We ran r2SCAN+rVV10 on Sb/Rh(100), single adatom at a close-packed step (remark: not checked against measurements; the program warned about an electronic state; the slab's magnetism may be an artefact) and found that its adsorption energy at the step's foot, from the free atom (negative if bound) is -5.801 eV.

When a single tin adatom at the B-type step edge, with its triangular microfacet, on gold (111) is calculated with PBEsol (remark: the same calculation in r2SCAN+rVV10 missed its lab check on metal adatoms), the adsorption energy at the step's foot, from the free atom (negative if bound) is -4.622 eV.